Calculated properties

Q: What does hybrid DFT (HSE06) give for a neutral ytterbium vacancy in rocksalt YbP (32-atom cell, Yb-rich) (remark: doubtful: it includes the strain energy of another functional's geometry)?
A: The E_form is 6.1 eV.

Task: estimate the DFT (r2SCAN) result for the Sc4SnC2Se (11-20) surface (space group P-6m2) (6.8 Å film).
Answer: average nearest-neighbor distance ⟨d_NN⟩ 2.325 Å, slab thickness d between the centres of the outermost atoms 6.163 Å and minimum interatomic distance 2.118 Å

Q: What does DFT-PBEsol give for gold on the silver site in Cs2AgNbS4 (space group P-1) (1 in 4) (remark: doubtful: the cell isn't fully relaxed)?
A: The theoretical widest band gap in the vicinity of the Fermi level is 2.081 eV and the theoretical ε(lowest unoccupied) − ε(highest occupied) is 2.081 eV.

Q: What does optB88-vdW give for Rb2InGaAs2O (space group Cm) (remark: doubtful)?
A: The orientationally averaged effective hole mass (harmonic average) is 0.384 m₀.

Task: estimate the DFT (r2SCAN) result for InAlGaP2As (space group C2).
Answer: formation enthalpy -0.5 eV/atom

Task: estimate the BEEF-vdW result for AgZnGa (space group P3m1).
Answer: electronic DOS in a window of about ±0.4 eV centered on the Fermi energy 0.352 states/eV per atom

Q: What does OFR2 give for the MoNi3 (001) surface (space group Pmmn) (13.2 Å film)?
A: The vacuum work function is 4.5 eV.

Task: estimate the DFT-PBEsol result for the Mn8Si (110) surface (space group I4/mmm) (5.2 Å film) (remark: doubtful).
Answer: average nearest-neighbor distance ⟨d_NN⟩ 2.397 Å, slab thickness d between the centres of the outermost atoms 3.539 Å and minimum interatomic distance 2.355 Å

Q: What does DFT-PBEsol give for Er4Co4B3C (space group Fmmm)?
A: The electronic DOS in a window of about ±0.4 eV centered on the Fermi energy is 1.965 states/eV per atom, the near-E_F spin polarization is -65.82 % and the largest local magnetic moment (spin contribution) is 2.663 Bohr magnetons.

Task: estimate the hybrid DFT (HSE06) result for Ge substituting for C (4-fold site) in CaC2-III (space group C2/m) (1 in 48).
Answer: theoretical widest band gap in the vicinity of the Fermi level 2.121 eV and theoretical ε(lowest unoccupied) − ε(highest occupied) 2.121 eV

Q: What does hybrid DFT (HSE06) give for Ag6SiSO8 (space group I41/amd) (remark: doubtful)?
A: The theoretical widest band gap in the vicinity of the Fermi level is 0.989 eV.

Q: What does r2SCAN+rVV10 give for the (110) surface of Ti5Mn4Co (space group P4/mmm) (8.3 Å film) (remark: doubtful)?
A: The net magnetization is 0.7 Bohr magnetons per atom.

Q: What does DFT (r2SCAN) give for V2CuNi5 (space group Cmmm)?
A: The electronic DOS in a window of about ±0.4 eV centered on the Fermi energy is 0.767 states/eV per atom.

Q: What does optB88-vdW give for a neutral lanthanum vacancy in LaScPd2 (space group P4/mmm) (32-atom cell)?
A: The electronic DOS in a window of about ±0.4 eV centered on the Fermi energy is 0.784 states/eV per atom.

Task: estimate the hybrid DFT (HSE06) result for P substituting for Se in TaPtSe2Te2 (space group P-3m1) (1 in 8) (remark: doubtful: it includes the strain energy of another functional's geometry).
Answer: substitution energy 0.6 eV

Task: estimate the DFT (r2SCAN) result for the Ti3TaC2N2 (11-20) surface (space group R-3m) (4.6 Å film).
Answer: theoretical electronic band gap 0.0 eV

Q: What does optPBE-vdW give for a neutral platinum vacancy (site 1 of 4) in Mg2Pt9Sn (space group P4/mmm) (24-atom cell)?
A: The electronic DOS in a window of about ±0.4 eV centered on the Fermi energy is 0.736 states/eV per atom.

Q: What does DFT (r2SCAN) give for the Co2NiAl4 (11-20) surface (space group R3m) (4.1 Å film)?
A: The theoretical electronic band gap is 0.0 eV.

Q: What does r2SCAN+D3(BJ) give for a freestanding sheet of NbWS2Se2 (space group C2/m) (2 layers)?
A: The average nearest-neighbor distance ⟨d_NN⟩ is 2.457 Å, the vertical distance between the top and bottom atoms is 9.748 Å and the average interlayer distance d is 6.379 Å.

Task: estimate the DFT (r2SCAN) result for manganese on the iron site in Sr2FeNiO6 (space group Fm-3m) (1 in 4).
Answer: cell parameter a 7.592 Å, average nearest-neighbor distance at the 6-coordinate dopant site 1.899 Å and per-atom volume change ΔV/V_0 0.008 %

Task: estimate the r2SCAN+rVV10 result for SnGeO3 (space group R-3) (remark: doubtful: two programs disagree under rev-vdW-DF2).
Answer: excess enthalpy over a mechanical mixture of R-3 Sn2O3 and R-3 Ge2O3 92.42 meV per atom

Task: estimate the HISS result for the (10-10) surface of In3Se (space group R-3m) (6.8 Å film).
Answer: electronic DOS in a window of about ±0.2 eV centered on the Fermi energy 0.263 states/eV per atom

Task: estimate the PBEsol+U result for MgMnBi2S4Br2 (space group C2/m) (remark: not the ground state).
Answer: m_e* 0.39 m₀

Q: What does DD-r2SCANH+SOC give for neutral interstitial sulfur in Ca2SnS4 (space group Ama2) (28-atom cell)?
A: The theoretical widest band gap in the vicinity of the Fermi level is 3.823 eV and the theoretical ε(lowest unoccupied) − ε(highest occupied) is 3.823 eV.
As measured, undoped Ca2SnS4 (orthorhombic) has a band gap of 2.32 eV.

Q: What does DFT-PBEsol give for LiSrMgSiN3 (space group C2/m)?
A: The theoretical electronic band gap is 2.9 eV.

Task: estimate the hybrid DFT (HSE06) result for arsenic on the polonium site in ThOPo (space group P4/nmm) (1 in 8) (remark: doubtful: it includes the strain energy of another functional's geometry).
Answer: substitution energy 1.6 eV

Task: estimate the DFT-PBEsol result for Fe2Al (space group P-3m1).
Answer: elastic modulus C12 120.9 GPa, elastic modulus C13 72.30 GPa, elastic modulus C33 350.5 GPa, elastic modulus C44 79.58 GPa, largest local magnetic moment (spin contribution) 2.103 Bohr magnetons and magnetocrystalline anisotropy energy E_MCA (positive favors an easy axis) -0.062 meV per atom

Q: What does DFT (r2SCAN) give for ordered Cd0.25Hg0.25Zn0.5Te0.75Se0.25 (space group Pm)?
A: The orientationally averaged effective hole mass (harmonic average) is 0.205 m₀ and the excess enthalpy over a mechanical mixture of Pm CdHgZn2Te4 and Pm CdHgZn2Se4 is -5.046 meV per atom.

Task: estimate the DFT (r2SCAN) result for the BaSr2Ca3 (110) surface (space group P4/mmm) (9.7 Å film) (remark: doubtful: the cells may differ in a second way, such as a distortion that only some of them made, so their differences needn't come from the stated change).
Answer: slab thickness d between the centres of the outermost atoms 6.873 Å

Q: What does DFT-PBEsol give for Sc4AgIn2Ga (space group R-3m)?
A: The atomic volume is 20 A^3/atom.

Q: What does DFT (r2SCAN) give for Si substituting for In in Au5InGe (space group P4/mmm) (1 in 4)?
A: The electronic DOS in a window of about ±0.4 eV centered on the Fermi energy is 0.302 states/eV per atom.

Task: estimate the r2SCAN+D3(BJ)+SOC result for Cl substituting for Se (site 1 of 2) in Sc5SbSe4 (space group C2/m) (1 in 12).
Answer: electronic DOS in a window of about ±0.4 eV centered on the Fermi energy 0.579 states/eV per atom